Computed values

formula & space group & functional & remark & result & experiment \\
\hline
Al₂Sr₂O₅ & Ima2 & hybrid DFT (HSE06) & - & theoretical min. direct gap 4.57 eV; theoretical fundamental gap including spin–orbit effects 4.57 eV & - \\
SnBaSiSe₄ & P2₁/m & r2SCAN+rVV10 & - & theoretical min. direct gap 2.33 eV; theoretical fundamental gap including spin–orbit effects 2.10 eV & - \\
HgAg₄Cl₈ & P1̄ & hybrid DFT (HSE06) & - & theoretical min. direct gap 0.85 eV & - \\
KGdMgS3 & P21/m & r2SCAN+rVV10 & - & theoretical min. direct gap 3.12 eV & - \\
Rb₂SiH₄ & P2₁/m & hybrid DFT (HSE06) & - & theoretical min. direct gap 3.82 eV; theoretical fundamental gap including spin–orbit effects 3.73 eV & - \\
C16H18Cu3N2O18P4 & P-1 & hybrid DFT (HSE06) & - & theoretical min. direct gap 4.00 eV & - \\
Ba2PmInS5 & Cmc21 & r2SCAN+rVV10 & 4f levels left out & theoretical min. direct gap 2.02 eV & - \\
Sc₃Na₂Cl₈ & Cm & hybrid DFT (HSE06) & - & theoretical min. direct gap 1.58 eV & - \\
bayerite (AlO₃H₃) & - & hybrid DFT (HSE06) & - & theoretical min. direct gap 7.59 eV; theoretical fundamental gap including spin–orbit effects 7.59 eV & - \\
Li2SrZrCl8 & P-1 & hybrid DFT (HSE06) & - & theoretical min. direct gap 4.54 eV; theoretical fundamental gap including spin–orbit effects 4.40 eV & - \\
IrPdSr₂O₆ & C2/m & hybrid DFT (HSE06) & - & theoretical min. direct gap 1.75 eV & - \\
GaN₂H₆Cl₃ & C2/m & hybrid DFT (HSE06) & - & theoretical min. direct gap 5.25 eV; theoretical fundamental gap including spin–orbit effects 4.85 eV & - \\
Cs2MnI4 & P21/m & hybrid DFT (HSE06) & - & theoretical min. direct gap 4.41 eV; theoretical fundamental gap including spin–orbit effects 4.23 eV & - \\
NpMn₃O₆F₂ & C2/m & r2SCAN+U & - & theoretical min. direct gap 0.94 eV; theoretical fundamental gap including spin–orbit effects 0.70 eV & - \\
C₈H₃B₂Br₄MnO₃ & P1̄ & r2SCAN+rVV10 & - & theoretical min. direct gap 3.02 eV & - \\
Ca₂PO₄Cl & Pbcm & hybrid DFT (HSE06) & - & theoretical min. direct gap 7.01 eV; theoretical fundamental gap including spin–orbit effects 7.01 eV & - \\
1T-HfS2 & P-3m1 & hybrid DFT (HSE06) & - & theoretical min. direct gap 2.78 eV; theoretical fundamental gap including spin–orbit effects 1.84 eV; theoretical smallest direct gap including spin–orbit coupling (SOC) 2.77 eV & band gap = 2.0 eV (indirect) \\
Cs2RbMn2Br7 & I4/mmm & hybrid DFT (HSE06) & - & theoretical min. direct gap 4.64 eV & - \\
C₂₀H₂₈CoNa₂O₂₆ & P1̄ & hybrid DFT (HSE06) & - & theoretical min. direct gap 2.85 eV & - \\
CsNaHgF6 & P312 & hybrid DFT (HSE06) & - & theoretical min. direct gap 2.60 eV; theoretical fundamental gap including spin–orbit effects 2.54 eV & - \\
CdSrK₂F₆ & P2₁/c & hybrid DFT (HSE06) & - & theoretical min. direct gap 7.29 eV; theoretical fundamental gap including spin–orbit effects 7.00 eV & - \\
LiK₃P₂O₇ & C222₁ & GW (G0W0@r2SCAN) & - & theoretical min. direct gap 8.70 eV; QP weight at the VBM 0.81; Z(CBM) 0.88 & - \\
C18H20Li2O12 & P-1 & hybrid DFT (HSE06) & - & theoretical min. direct gap 2.41 eV; theoretical fundamental gap including spin–orbit effects 2.38 eV & - \\
YbEuSi₄N₇ & P6₃mc & hybrid DFT (HSE06) & - & theoretical min. direct gap 2.34 eV & - \\
Be2FeF6 & C2/c & r2SCAN+U & - & theoretical min. direct gap 3.39 eV & - \\
C4H18Cl6Hg3N2O2S2 & P-1 & hybrid DFT (HSE06) & - & theoretical min. direct gap 4.17 eV; theoretical fundamental gap including spin–orbit effects 4.03 eV; theoretical smallest direct gap including spin–orbit coupling (SOC) 4.14 eV & - \\
Cr₂PmNaO₈ & I4̄m2 & hybrid DFT (HSE06) & 4f levels left out & theoretical min. direct gap 3.58 eV & - \\
NpAlBaO₆ & P312 & hybrid DFT (HSE06) & - & theoretical min. direct gap 2.95 eV; theoretical fundamental gap including spin–orbit effects 2.59 eV; theoretical smallest direct gap including spin–orbit coupling (SOC) 2.64 eV & - \\
AgTaWO6 & P-31c & hybrid DFT (HSE06) & - & theoretical min. direct gap 3.19 eV; theoretical fundamental gap including spin–orbit effects 2.94 eV; theoretical smallest direct gap including spin–orbit coupling (SOC) 3.12 eV & - \\
ordered Rb₀.₅K₂.₅Bi & P3m1 & hybrid DFT (HSE06) & - & theoretical min. direct gap 0.52 eV; theoretical fundamental gap including spin–orbit effects 0.00 eV & - \\
PtNiCuO₄ & Imma & hybrid DFT (HSE06) & - & theoretical min. direct gap 1.39 eV & - \\
CeCuBr6 & C2/m & hybrid DFT (HSE06) & - & theoretical min. direct gap 1.95 eV & - \\